Q: What does r²SCAN+rVV10 give for HBr-treated amorphous HfO$_2$ (bare before treatment, 0.8 HBr/nm² adsorbed) (surface unit cell of 1.20 nm²) (remark: one patch of a glass that a learned potential made)?
A: The pre-modification mean Bader charge of surface Hf that becomes bonded to 1 added Br is 2.67 e, the mean net atomic charge (Bader) after modification, surface Hf with 1 added Br neighbours is 2.65 e, the average initial length of the Hf–O back bonds left unbroken by the modification, for surface Hf atoms that bond to 1 added Br is 2.064 Å and the mean d(Hf–O) of intact back bonds, post-modification, surface Hf with 1 added Br is 2.132 Å.